Pt substituting for Hg in stannite Cu2HgGeS4 (space group I-42m) (1 in 4) was studied in HSE06 (remark: doubtful: it includes the strain energy of another functional's geometry), where its substitution energy E$_{sub}$ equals 0.96 eV. Within r2SCAN+SOC, S incorporated on the As sublattice ($\mathrm{S_{As}}$) in BaCu$_{4}$As$_{2}$ (space group R-3m, No. 166) (on 1 of 8 sublattice sites) (remark: doubtful: it includes the strain energy of another functional's geometry) is found to have a substitution energy E$_{sub}$ of -0.29 eV. Within HSE06, Cd substituting for Al (site 2 of 3) in In2Al3P5 (space group Cm) (1 in 9) (remark: doubtful: it includes the strain energy of another functional's geometry) is found to have a substitution energy E$_{sub}$ of 2.42 eV. Within GGA-PBEsol, W incorporated on the Si sublattice ($\mathrm{W_{Si}}$) (site 1 of 5) in carborundum (space group P3m1, No. 156) (on 1 of 20 sublattice sites) (remark: doubtful) is found to have a substitution energy E$_{sub}$ of 4.60 eV. Within GAM, Ti incorporated on the Cr sublattice ($\mathrm{Ti_{Cr}}$) in RbCdCrCl$_{6}$ (space group P312, No. 149) (on 1 of 6 sublattice sites) (remark: doubtful: it includes the strain energy of another functional's geometry) is found to have a substitution energy E$_{sub}$ of -1.42 eV. Within GGA-PBEsol, vanadium incorporated on the Ti sublattice in TiMo$_{3}$Si$_{2}$C$_{6}$ (space group P3m1, No. 156) (on 1 of 4 sublattice sites) is found to have a substitution energy E$_{sub}$ of 0.48 eV. Bi incorporated on the Hf sublattice ($\mathrm{Bi_{Hf}}$) in hafnium tritelluride (space group P2$_{1}$/m, No. 11) (on 1 of 8 sublattice sites) was studied in vdW-DF3-opt1 (remark: doubtful: it includes the strain energy of another functional's geometry), where its substitution energy E$_{sub}$ equals 3.16 eV. Ba incorporated on the Rb sublattice ($\mathrm{Ba_{Rb}}$) in RbKCuAs (space group P2$_{1}$/m, No. 11) (on 1 of 8 sublattice sites) was studied in r²SCAN, where its substitution energy E$_{sub}$ equals 0.20 eV. Within SevenNet-l3i5 (machine-learned potential), Cd incorporated on the Sn sublattice ($\mathrm{Cd_{Sn}}$) (6-fold site) in CaSn$_{2}$ (space group R-3m, No. 166) (on 1 of 16 sublattice sites) is found to have a substitution energy E$_{sub}$ of 0.20 eV. Within AM05, As substituting for Se (3-fold site) in Bi2Se3O10 (space group C2/c) (1 in 6) (remark: doubtful: it includes the strain energy of another functional's geometry) is found to have a substitution energy E$_{sub}$ of 0.02 eV. In incorporated on the Cu sublattice ($\mathrm{In_{Cu}}$) (site 1 of 2) in kesterite CZGS (on 1 of 8 sublattice sites) was studied in revTPSS, where its substitution energy E$_{sub}$ equals 1.51 eV. Within HSE06, Mn incorporated on the Cd sublattice ($\mathrm{Mn_{Cd}}$) (next to 2 S, 1 Se and 1 Te) in Cd$_{6}$S$_{4}$SeTe (space group P1, No. 1) (on 1 of 12 sublattice sites) is found to have a substitution energy E$_{sub}$ of -0.61 eV.